Task: estimate the r²SCAN+D3(BJ) result for ruthenium diselenide (P6_3/mmc).
Answer: density 7.075 g cm⁻³, average nearest-neighbor distance ⟨d_NN⟩ 2.487 angstrom, lattice parameter a 3.427 angstrom, unit-cell parameter c 11.95 angstrom and shortest Ru nearest-neighbor distance 2.487 angstrom
Measurements on RuSe2 (pyrite, Pa-3) find a density of 8.25 g/cm³.

Q: What does r2SCAN give for Zr4FeGa (P4/mcc)?
A: The density is 6.879 g cm⁻³, the average nearest-neighbor distance ⟨d_NN⟩ is 2.696 angstrom, the lattice parameter a is 6.497 angstrom, the unit-cell parameter c is 5.609 angstrom and the average of the 10 shortest interatomic distances from the Fe site is 2.701 angstrom.